Compound	Case	Functional	Remark	Nuclear quadrupole coupling constant C_Q of ⁷¹Ga [MHz]
In-Ga-O in the amorphous phase (In:Ga at. ratio 1:1)	Ga atom (bonded to 4 O at 1.80 to 1.89 Å), defect-free, melt-quenched sample 3	LAK on r2SCAN geometries	such values missed their lab check; a learned potential made the glass	-17.8
a-InGaZnO₄ obtained at a quenching rate of 270 K ps⁻¹	Ga atom (bonded to 5 O at 1.87 to 2.01 Å), defect-free, melt-quenched sample 8	r2SCAN with semicore states	such values missed their lab check; a learned potential made the glass	14.6